First-principles data

[BEEF-vdW on rev-vdW-DF2 geometries] uncoated RuAl(110) substrate, ordered monolayer of the carboxylic acid C19H38O2 (R-COOH → RCOO* + ½ H2, R = octadecyl), 3.99 molecules per nm², 1 per cell (remark: not checked against measurements; r2SCAN+rVV10's magnetism here may be an artefact): reaction energy per molecule (from the uncoated surface and the gas, negative if favourable) = -2.33 eV, work function of the uncoated surface = 4.90 eV